Calculated properties

crystal; symmetry; case; theory; result
Zr8Ru3Pd; P4/mmm; at the lattice parameters of Ti8Ru3Pd; PBEsol; "⟨dNN⟩ 2.645 Å; average distance from the Zr site to its 14 nearest neighbors 2.875 Å"
VGaO3; R3c; at the lattice parameters of AlGaO3; r²SCAN; "⟨dNN⟩ 1.877 Å; average distance from the V site to its 6 nearest neighbors 1.962 Å"
Hg2Cd2S3Te; Cm; on the lattice of Hg2Zn2S3Te; r²SCAN; "⟨dNN⟩ 2.491 Å; average distance from the Cd site to its 4 nearest neighbors 2.563 Å"
LiZn2GaS4; I-42m; biaxially strained by -2.4% in the (100) plane, cell otherwise fixed; HSE06; "⟨dNN⟩ 2.285 Å; minimum distance from S to its nearest neighbors 2.260 Å; longest S bond length in the first coordination shell 2.343 Å"
KNdO2; R-3m; +1.5% biaxial strain in the (10-10) plane, other dimensions held; PBEsol; "⟨dNN⟩ 2.484 Å; minimum distance from Nd to its nearest neighbors 2.366 Å; longest Nd bond length in the first coordination shell 2.382 Å"
WSeTe; P63mc; on the lattice of ReSeTe; r²SCAN+D3(BJ); "⟨dNN⟩ 2.624 Å; average distance from the W site to its 6 nearest neighbors 2.649 Å"
SrBaSb; I4/mmm; at the lattice parameters of SrCaSb; r²SCAN; "⟨dNN⟩ 3.241 Å; average distance from the Ba site to its 12 nearest neighbors 3.626 Å"
ScPd2Li; Fm-3m; on the lattice of ScPd2Pb; r²SCAN; "⟨dNN⟩ 2.879 Å; average distance from the Li site to its 8 nearest neighbors 2.879 Å"
Sr2SH2; P-3m1; +2.25% shear strain between [1-100] and [0001]; HSE06; "⟨dNN⟩ 2.605 Å; minimum distance from S to its nearest neighbors 2.970 Å; longest S bond length in the first coordination shell 3.004 Å"
W4CoAl3; Cm; at the lattice parameters of Ti4CoAl3; r²SCAN; "⟨dNN⟩ 2.645 Å; mean radius of the first coordination shell around the tungsten site 2.852 Å"
CsHI2; I4/mcm; -1.5% uniaxial strain along [100], other dimensions held; HSE06; "⟨dNN⟩ 2.428 Å; minimum distance from I to its nearest neighbors 1.907 Å; longest I bond length in the first coordination shell 1.907 Å"
BaSnCuSe3; P2_1/m; biaxially strained by +2% in the (010) plane, cell otherwise fixed; r²SCAN; "⟨dNN⟩ 2.730 Å; minimum distance from Se to its nearest neighbors 2.427 Å; longest Se bond length in the first coordination shell 2.929 Å"
CoNi4; Immm; at the lattice parameters of RuNi4; r²SCAN; "⟨dNN⟩ 2.483 Å; average distance from the Co site to its 12 nearest neighbors 2.503 Å"
Cd6S2Se3Te; Cm; biaxially strained by +1.6% in the (001) plane, cell otherwise fixed; HSE06; "⟨dNN⟩ 2.638 Å; minimum distance from Se to its nearest neighbors 2.645 Å; longest Se bond length in the first coordination shell 2.726 Å"
Sc3Ti3P2As3Sb; Cm; at the lattice parameters of Y3Sc3P2As3Sb; PBEsol; "⟨dNN⟩ 2.651 Å; average distance from the Ti site to its 6 nearest neighbors 2.785 Å"
Ba2IrO4; I4/mmm; on the lattice of Sr2IrO4; r²SCAN; "⟨dNN⟩ 2.116 Å; average distance from the Ba site to its 9 nearest neighbors 2.705 Å"
Si3GeC2; Cmc2_1; under uniaxial strain of +1% in the [100] direction, other dimensions fixed; HSE06; "⟨dNN⟩ 1.990 Å; minimum distance from C to its nearest neighbors 1.918 Å; longest C bond length in the first coordination shell 1.947 Å"
Nb6MoRu; I4/mmm; shear strain of +3.6% between the [110] and [001] directions; r²SCAN; "⟨dNN⟩ 2.756 Å; minimum distance from Mo to its nearest neighbors 2.746 Å; longest Mo bond length in the first coordination shell 2.813 Å"
ZrMnZn3Hg; R3m; +2.4% uniaxial strain along [0001], other dimensions held; PBEsol; "⟨dNN⟩ 2.654 Å; minimum distance from Hg to its nearest neighbors 2.631 Å; longest Hg bond length in the first coordination shell 3.023 Å"
Ti5Pb3; P6_3/mcm; under uniaxial strain of +2.4% in the [0001] direction, other dimensions fixed; r²SCAN; "⟨dNN⟩ 2.798 Å; minimum distance from Pb to its nearest neighbors 2.787 Å; longest Pb bond length in the first coordination shell 3.359 Å"
CdSn2Se2Te; Cmc2_1; at the lattice parameters of PbSn2Se2Te; PBEsol; "⟨dNN⟩ 2.869 Å; average distance from the Cd site to its 6 nearest neighbors 3.043 Å"
MgSc2O4; Cmce; at the lattice parameters of MgLu2O4; HSE06; "⟨dNN⟩ 1.999 Å; average distance from the Sc site to its 4 nearest neighbors 2.057 Å"
KMg4As3; R-3m; at the lattice parameters of KMg4Sb3; HSE06; "⟨dNN⟩ 2.820 Å; mean radius of the first coordination shell around the arsenic site 2.860 Å"
Mg4Sn3; Immm; shear strain of +1.8% between the [100] and [010] directions; r²SCAN; "⟨dNN⟩ 3.105 Å; minimum distance from Mg to its nearest neighbors 3.058 Å; longest Mg bond length in the first coordination shell 3.339 Å"
C8H7BrO2; P-1; +2% biaxial strain in the (001) plane, other dimensions held; r²SCAN+D3(BJ); "⟨dNN⟩ 1.186 Å; minimum distance from C to its nearest neighbors 1.081 Å; longest C bond length in the first coordination shell 1.467 Å"
Ag5Co2S4Br; I4mm; on the lattice of Na5Co2S4Br; PBEsol; "⟨dNN⟩ 2.489 Å; mean radius of the first coordination shell around the silver site 3.081 Å"
MgZnS2; P-4m2; +1.5% biaxial strain in the (001) plane, other dimensions held; PBEsol; "⟨dNN⟩ 2.385 Å; minimum distance from Zn to its nearest neighbors 2.363 Å; longest Zn bond length in the first coordination shell 2.363 Å"
gray antimony (Sb); -; shear strain of +4.5% between the [11-20] and [0001] directions; r²SCAN+D3(BJ); "⟨dNN⟩ 2.903 Å; minimum distance from Sb to its nearest neighbors 2.903 Å; longest Sb bond length in the first coordination shell 2.935 Å"
AgBi; Cmcm; at the lattice parameters of AgSn; r²SCAN; "⟨dNN⟩ 2.871 Å; average distance from the Bi site to its 7 nearest neighbors 2.998 Å"
Sc6CoNi; Pmmm; +2.4% uniaxial strain along [010], other dimensions held; PBEsol; "⟨dNN⟩ 2.805 Å; minimum distance from Sc to its nearest neighbors 2.686 Å; longest Sc bond length in the first coordination shell 3.327 Å"
C4H5NO4Se; P-1; at the lattice parameters of C4H5NO4S; rVV10; "⟨dNN⟩ 1.254 Å; average distance from the Se site to its 2 nearest neighbors 1.631 Å"
Ni7Ge; Pmm2; -; PBEsol; "⟨dNN⟩ 2.448 Å; lattice parameter a 4.047 Å; lattice constant b 4.952 Å; unit cell dimension c 4.272 Å; average distance from the Ni site to its 12 nearest neighbors 2.472 Å"